Simulation summary

When Ag2CdSiTe2S2 [C2] is calculated with HSE06 with spin-orbit coupling where it matters, at 300 K, the HSE06 density-of-states hole mass m_dh is 0.90 m0.